DFT results

formula	space group	theory	remark	B0 [GPa]
V4Ru3Co	P4/mmm	SevenNet-0 (machine-learned potential)	-	212
Nb3Pd	Pm-3n	HISS	-	211
Fe6Co2PdNi	P4mm	EAM (force field)	doubtful: it relaxed to a cell whose proportions differ from the given one's by over 8%	170
Au7Cu	Fmmm	PBEsol	-	173
Ti4CoCu3	Pmm2	PET-OMat-S (machine-learned potential)	-	130
Pt2CuAl4	I4/mmm	PBEsol	-	129
FeNiAs	P-62m	SevenNet-0 (machine-learned potential)	-	113
ordered TaPdAl0.5In0.5	P-4m2	SevenNet-l3i5 (machine-learned potential)	-	146